Calculated properties

According to DFT-LDA, InSb in P4/nmm, #129 has a density of states within about 0.4 eV of the Fermi level of 0.346 states/eV per atom.